First-principles data

[transition-state theory on HSE06-D3(BJ)//r2SCAN+rVV10] amorphous SiO2 surface with an OH density of 4.1 nm⁻², reaction Ru(C6H6)(chd) → Ru(C6H6)* + chd (Ru(C6H6)(chd) = (benzene)(1,3-cyclohexadiene)ruthenium) at a full inhibitor layer of (dimethylamino)trimethylsilane (bound by SiMe3(NMe2) + H* → SiC3H9* + C2H7N; 2.8 per nm²), less one molecule per cell,, 1.45 nm² supercell, gas pressure 10 Pa (remark: not checked against measurements; no saddle was found; one patch of a glass that a learned potential made; the products lie above the transition state; the slab has a lower form; with estimated vibrations): log10 of the net rate per site in s⁻¹ at 150 °C, for this reaction in the absence of competing ones = -31.2, log10 of the net rate per site in s⁻¹ at 250 °C, for this reaction in the absence of competing ones = -24.5, log10 of the net rate per site in s⁻¹ at 350 °C, for this reaction in the absence of competing ones = -19.9